Relaxed structures from a DFT study of SiH3 adsorbed on Ni-terminated δ-Ni2Si(100) (axes b < a < c) precovered with 5.7 CO per nm²

They can include metastable forms and reference structures, such as a clean host or a free molecule. Learned potentials proposed many of the starting structures, and made any amorphous part.

A slab (C6H3Ni48O6Si25), relaxed in rev-vdW-DF2 with the first 32 atoms held:
88
Lattice="10.2355 0 0 -0.551 10.2207 0 0 0 22.5" pbc="T T F"
Ni 0.311 1.679 6
Ni 7.85 4.234 6
Ni 5.154 6.789 6
Ni 2.457 9.344 6
Ni 4.737 0.949 6.646
Ni 2.041 3.504 6.646
Ni 9.58 6.059 6.646
Ni 6.883 8.614 6.646
Si 9.008 0.055 6.872
Si 6.311 2.61 6.872
Si 3.615 5.165 6.872
Si 0.918 7.72 6.872
Si 2.542 1.332 7.232
Si -0.155 3.887 7.232
Si 7.384 6.443 7.232
Si 4.687 8.998 7.232
Ni 8.507 2.226 7.459
Ni 5.81 4.782 7.459
Ni 3.114 7.337 7.459
Ni 0.417 9.892 7.459
Ni 6.777 0.401 8.104
Ni 4.081 2.956 8.104
Ni 1.384 5.511 8.104
Ni 8.923 8.067 8.104
Ni 0.762 2.154 8.508
Ni 8.3 4.709 8.508
Ni 5.604 7.264 8.508
Ni 2.907 9.819 8.508
Ni 9.268 0.329 9.154
Ni 6.571 2.884 9.154
Ni 3.874 5.439 9.154
Ni 1.178 7.994 9.154
Si 5.005 1.231 9.333
Si 2.313 3.785 9.313
Si 9.852 6.346 9.311
Si 7.149 8.901 9.313
Si 8.764 2.494 9.725
Si 6.063 5.053 9.725
Si 3.355 7.592 9.736
Si 0.659 10.147 9.736
Ni 2.792 1.588 9.904
Ni 0.107 4.156 9.896
Ni 7.638 6.719 9.896
Ni 4.929 9.261 9.905
Ni 7.284 0.896 10.625
Ni 4.548 3.489 10.625
Ni 1.866 6.013 10.681
Ni 9.397 8.574 10.681
Ni 0.223 1.596 11.087
Ni 7.802 4.183 11.067
Ni 5.075 6.696 11.088
Ni 2.342 9.223 11.093
Ni 1.99 3.434 11.526
Ni 9.517 5.993 11.509
Ni 6.816 8.56 11.526
Ni 4.615 0.82 11.557
Si 6.238 2.532 11.974
Si 2.412 1.267 12.167
Si 10.017 3.804 12.155
Si 3.517 5.047 12.164
Si 7.304 6.375 12.155
Si 0.803 7.599 12.182
Si 4.629 8.865 12.167
Si 8.344 10.171 12.164
Ni 8.45 2.185 12.607
Ni 5.772 4.722 12.607
Ni 3.059 7.266 12.642
Ni 0.35 9.834 12.642
Ni 6.639 0.306 12.957
Ni 3.993 2.813 12.957
Ni 1.265 5.37 13.006
Ni 8.788 7.94 13.006
Si 4.704 0.914 13.961
C 8.592 2.386 14.362
C 5.972 4.87 14.362
C 3.288 7.375 14.393
C 0.448 10.067 14.392
H 6.23 0.683 14.515
H 4.391 2.424 14.515
C 0.989 5.16 14.744
C 8.6 7.649 14.744
H 3.874 0.036 14.824
O 1.025 0.002 15.533
O 8.687 2.512 15.502
O 6.103 4.962 15.502
O 3.446 7.405 15.533
O 0.798 5.008 15.868
O 8.469 7.443 15.868

A slab (C6H3Ni48O6Si25), relaxed in rev-vdW-DF2 with the first 32 atoms held:
88
Lattice="10.2355 0 0 -0.551 10.2207 0 0 0 22.5" pbc="T T F"
Ni 0.311 1.679 6
Ni 7.85 4.234 6
Ni 5.154 6.789 6
Ni 2.457 9.344 6
Ni 4.737 0.949 6.646
Ni 2.041 3.504 6.646
Ni 9.58 6.059 6.646
Ni 6.883 8.614 6.646
Si 9.008 0.055 6.872
Si 6.311 2.61 6.872
Si 3.615 5.165 6.872
Si 0.918 7.72 6.872
Si 2.542 1.332 7.232
Si -0.155 3.887 7.232
Si 7.384 6.443 7.232
Si 4.687 8.998 7.232
Ni 8.507 2.226 7.459
Ni 5.81 4.782 7.459
Ni 3.114 7.337 7.459
Ni 0.417 9.892 7.459
Ni 6.777 0.401 8.104
Ni 4.081 2.956 8.104
Ni 1.384 5.511 8.104
Ni 8.923 8.067 8.104
Ni 0.762 2.154 8.508
Ni 8.3 4.709 8.508
Ni 5.604 7.264 8.508
Ni 2.907 9.819 8.508
Ni 9.268 0.329 9.154
Ni 6.571 2.884 9.154
Ni 3.874 5.439 9.154
Ni 1.178 7.994 9.154
Si 5.007 1.226 9.306
Si 2.301 3.783 9.297
Si 9.844 6.335 9.297
Si 7.145 8.899 9.306
Si 8.743 2.476 9.739
Si 6.066 5.037 9.738
Si 0.658 10.161 9.738
Si 3.353 7.59 9.77
Ni 2.795 1.601 9.892
Ni 0.076 4.131 9.892
Ni 7.639 6.71 9.892
Ni 4.931 9.255 9.918
Ni 4.564 3.451 10.649
Ni 1.808 5.959 10.557
Ni 9.392 8.577 10.65
Ni 7.253 0.902 10.663
Ni 0.243 1.628 11.077
Ni 7.803 4.163 11.076
Ni 5.136 6.712 11.085
Ni 2.381 9.322 11.085
Ni 4.684 0.888 11.507
Ni 1.978 3.457 11.506
Ni 9.536 5.994 11.506
Ni 6.825 8.557 11.507
Si 6.216 2.502 12.147
Si 3.534 5.065 12.097
Si 0.822 7.635 12.097
Si 8.354 10.174 12.147
Si 2.474 1.283 12.153
Si -0.196 3.844 12.194
Si 7.339 6.371 12.154
Si 4.61 8.915 12.214
Ni 3.05 7.269 12.371
Ni 8.473 2.191 12.607
Ni 5.787 4.731 12.597
Ni 0.368 9.867 12.598
Ni 6.668 0.286 12.988
Ni 3.969 2.854 12.979
Ni 1.329 5.454 12.954
Ni 8.827 7.95 12.979
C 6.071 4.89 14.337
C 0.509 10.161 14.337
C 8.668 2.4 14.355
Si 2.487 6.681 14.515
H 1.336 5.466 14.572
C 6.451 0.064 14.73
C 3.778 2.64 14.727
C 8.618 7.752 14.727
H 3.578 6.08 15.339
H 1.824 7.738 15.336
O 1.111 0.167 15.464
O 8.785 2.528 15.493
O 6.292 4.957 15.464
O 3.649 2.488 15.859
O 8.468 7.618 15.859
O 5.74 10.121 15.857

A slab (C6Ni48O6Si24), relaxed in rev-vdW-DF2 with the first 32 atoms held:
84
Lattice="10.2355 0 0 -0.551 10.2207 0 0 0 22.5" pbc="T T F"
Ni 0.311 1.679 6
Ni 7.85 4.234 6
Ni 5.154 6.789 6
Ni 2.457 9.344 6
Ni 4.737 0.949 6.646
Ni 2.041 3.504 6.646
Ni 9.58 6.059 6.646
Ni 6.883 8.614 6.646
Si 9.008 0.055 6.872
Si 6.311 2.61 6.872
Si 3.615 5.165 6.872
Si 0.918 7.72 6.872
Si 2.542 1.332 7.232
Si -0.155 3.887 7.232
Si 7.384 6.443 7.232
Si 4.687 8.998 7.232
Ni 8.507 2.226 7.459
Ni 5.81 4.782 7.459
Ni 3.114 7.337 7.459
Ni 0.417 9.892 7.459
Ni 6.777 0.401 8.104
Ni 4.081 2.956 8.104
Ni 1.384 5.511 8.104
Ni 8.923 8.067 8.104
Ni 0.762 2.154 8.508
Ni 8.3 4.709 8.508
Ni 5.604 7.264 8.508
Ni 2.907 9.819 8.508
Ni 9.268 0.329 9.154
Ni 6.571 2.884 9.154
Ni 3.874 5.439 9.154
Ni 1.178 7.994 9.154
Si 5.004 1.232 9.301
Si 2.301 3.789 9.321
Si 9.85 6.335 9.32
Si 7.152 8.895 9.3
Si 8.739 2.472 9.745
Si 6.062 5.036 9.734
Si 0.657 10.157 9.734
Si 3.345 7.581 9.795
Ni 2.793 1.603 9.895
Ni 0.068 4.122 9.907
Ni 7.641 6.708 9.895
Ni 4.934 9.258 9.893
Ni 1.789 5.938 10.515
Ni 7.248 0.898 10.664
Ni 4.546 3.493 10.678
Ni 9.434 8.56 10.678
Ni 0.237 1.61 11.08
Ni 7.785 4.156 11.08
Ni 5.173 6.712 11.08
Ni 2.378 9.36 11.081
Ni 4.686 0.896 11.497
Ni 1.977 3.438 11.529
Ni 9.517 5.992 11.529
Ni 6.833 8.56 11.497
Si 6.208 2.51 12.142
Si 8.362 10.167 12.142
Si 2.471 1.278 12.163
Si -0.206 3.833 12.209
Si 3.516 5.063 12.21
Si 7.333 6.369 12.163
Ni 3.053 7.272 12.219
Si 0.821 7.616 12.21
Si 4.618 8.924 12.173
Ni 8.46 2.177 12.596
Ni 5.785 4.735 12.633
Ni 0.372 9.865 12.633
Ni 1.313 5.436 12.859
Ni 6.664 0.281 12.986
Ni 3.973 2.834 13.002
Ni 8.807 7.952 13.002
C 8.64 2.369 14.346
C 6.01 4.923 14.379
C 0.545 10.102 14.379
C 6.442 0.045 14.727
C 3.835 2.545 14.744
C 8.528 7.798 14.744
O 1.188 0.037 15.515
O 8.75 2.485 15.486
O 6.159 5.025 15.515
O 3.743 2.341 15.872
O 8.332 7.694 15.872
O 5.736 10.1 15.854
